Simulation summary

r²SCAN+rVV10 with PBEsol's Born charges and ε∞ run on Ruddlesden-Popper form of Sr3Hf2O7, stress-free, space group Cmc21, the ideal Ruddlesden-Popper cell's axes a ≤ b, single domain at 0 K and fixed strain (remark: not checked against measurements) finished: ε_s along a = 27.5, static permittivity in the b direction = 27.5, total (ionic + electronic) dielectric constant in the c direction = 16.8